DFT results

tetragonal CsLiZnF4 [P4/mmm, #123] | PBEsol | harmonic average of the effective mass of holes over crystal directions: 1.653 mₑ